Simulation summary

| compound | theory | remark | dNN(Al) at the step foot [angstrom] | unsigned Hirshfeld atomic spin moment at the foot of the step [μ_B] |
|---|---|---|---|---|
| adsorbed Ta monomer at a type-B step (triangular microfacet) on Al(111) | r2SCAN+rVV10 | the adatom is metastable, as it's lower once it enters or rearranges the surface; the adatom is partly embedded, or the surface buckles under it | 2.59 | 0.00 |